Calculated properties

Within r²SCAN, interstitial C at the coincidence interface of Al3Sc(111) with Ta-terminated WC-type TaN(0001) (most stable site, one solute atom per 0.87 nm², matched at 1:4 surface cells, rotated by 0°, TaN strained by -1.6% and -1.6%) (remark: an idealized interface, with no sites tried inside the TaN) is found to have a closest C-Al separation at the solute atom of 1.98 Å, a closest C-Sc separation at the solute atom of 2.12 Å, a closest C-Ta separation at the solute atom of 2.16 Å and an atomic volume of the C solute (Voronoi) of 9.4 Å^3.